{"formula": "Hf3GeO8", "sg": "P-43m", "xc": "DFT-PBEsol", "lowest ω_opt(Γ) (< 0 if imaginary) [cm^-1]": 109.6, "directionally averaged lattice thermal conductivity κ_L at 300 K [W/(m·K)]": 7.032, "average lattice thermal conductivity of the isotopically pure crystal at 300 K [W/(m·K)]": 7.053}
{"formula": "Zr3AuGa5", "sg": "P-62m", "xc": "DFT-PBEsol", "calculated VBM–CBM gap [eV]": 0.00}
{"formula": "AgIn2PSe2", "sg": "I-4m2", "xc": "HSE12s", "calculated VBM–CBM gap [eV]": 0.97}
{"formula": "Mn3Si", "sg": "Pm-3m", "case": "in the Mn3Ge lattice", "xc": "SevenNet-0 (machine-learned potential)", "lowest ω_opt(Γ) (< 0 if imaginary) [cm^-1]": -104.2}